Calculated properties

| compound | system | theory | remark | integrated IR absorption intensity per cell, polarised along the surface normal [km/mol] |
|---|---|---|---|---|
| bare (110)-oriented Mo | band of the wag of CH2 bonded to C and Ru (the lower in wavenumber of 2 such; one mode per cell) at the reacting site after the step Ru(dmbd)(CO)3 → Ru(dmbd)(CO)2* + CO* (dmbd = 2,3-dimethylbutadiene), supercell cross-section 1.1 nm² | r2SCAN+rVV10 | not checked against measurements; the product may have lower forms | 0.0 |
| Si(100)-(2×1), with one H on each dimer atom | band of the B-H stretch of BH bonded to B and Si (one mode per cell) at the reacting site after the step Si-H* + B2H6 → Si-B2H5* + H2, 1.2 nm² cell | rev-vdW-DF2 | not checked against measurements; the product may have lower forms | 9.5 |
| bare (0001)-oriented Ru | band of the symmetric C-H stretch of CH3 bonded to Si (one mode per cell) at the reacting site after the step SiMe3* → SiMe2* + Me* (earlier: SiMe3(NMe2) dissociates at its bond to NMe2), supercell cross-section 1.0 nm² | DFT (PBEsol) | not checked against measurements; the product may have lower forms | 5.7 |
| β-Si3N4(0001) covered with NH2 (6.0 nm⁻²) and NH (6.0 nm⁻²) | band of the antisymmetric N-H stretch of NH2 bonded to Si (one mode per cell) at the reacting site before the step N-H* + N-Hf(NH2)3* → (N)2Hf(NH2)2* + NH3 (earlier: HfCl4 binds at N-H and loses Cl as HCl, then NH3 replaces the grafted group's Cl with NH2, releasing HCl (three times)), supercell cross-section 1.5 nm² | DFT (PBEsol) | not checked against measurements | 1.2 |
| hydroxylated (101) face of α-cristobalite SiO2 with 4.9 OH nm⁻² present as single silanols | band of the antisymmetric C-H stretch of CH3 bonded to O (2 modes per cell) at the reacting site after the step O-H* + Hf(MeCp)2Me(OMe) → O-Hf(MeCp)Me(OMe)* + MeCpH, supercell cross-section 1.6 nm² | DFT (PBEsol) | not checked against measurements; the product may have lower forms | 34 |
| hydroxylated hexagonal La2O3(0001), with 10.0 OH per nm² | band of the bend of OH bonded to three La (the 3rd highest in wavenumber of 4 such; 3 modes per cell) at the reacting site after the step O-H* + O-HfCl3* → (O)2HfCl2* + HCl (earlier: HfCl4 binds at O-H and loses Cl as HCl), 1.2 nm² cell | DFT (PBEsol) | not checked against measurements; one of several forms of this termination; the product may have lower forms; less sure, as it couples to atoms that were held | 0.6 |
| amorphous InGaZnO4 surface carrying 6.9 × 10¹⁴ OH/cm² | band of the O-H stretch of hydrogen-bonded OH bonded to Ga and In (one mode per cell) at the reacting site before the step O-SiH3* + H2O → O-SiH2(OH)* + H2 (earlier: SiH3(NiPr2) binds at O-H and loses NiPr2 as HNiPr2), supercell cross-section 1.2 nm² | r2SCAN+rVV10 | not checked against measurements; one small patch, and a learned potential made the glass | 10 |
| amorphous HfO2 surface carrying 6.7 × 10¹⁴ OH/cm² | band of the O-H stretch of OH bonded to two Hf (one mode per cell) at the reacting site before the step O-H* + SiMe3(NMe2) → O-SiMe3* + HNMe2, supercell cross-section 1.2 nm² | DFT (PBEsol) | not checked against measurements; one small patch, and a learned potential made the glass | 45 |
| hydroxylated α-Al2O3(0001) with a bridging OH density of 15.3 nm⁻² | band of the rock of CH3 bonded to N (the 3rd highest in wavenumber of 3 such; 2 modes per cell) at the reacting site before the step O-H* + O-SiMe2(NMe2)* → (O)2SiMe2* + HNMe2 (earlier: SiMe2(NMe2)2 binds at O-H and loses NMe2 as HNMe2), supercell cross-section 1.4 nm² | r2SCAN+rVV10 | not checked against measurements | 0.0 |